{"formula": "amorphous InGaZnO4 (cooled at 270 K/ps)", "case": "Zn atom (bonded to 5 O; to 4 O without the defect; 2.99 Å from the defect) at an O vacancy holding one H (charge +1; as H on metal; the missing O was bonded to 1 In and 2 Zn; nearest metals Zn at 1.8 Å, In at 2.2 Å, Zn at 2.3 Å, In at 2.8 Å and Ga at 3.1 Å)", "xc": "HSE06 on r2SCAN geometries", "remark": "such values missed their lab check; a learned potential made the glass; includes a lasting rearrangement of the glass", "electric quadrupole interaction constant C_Q(⁶⁷Zn) [MHz]": -29.2}